TiPt₂(0 1 0) (Immm), film thickness 5.7 Å by DFT-LDA -> vacuum work function 4.34 eV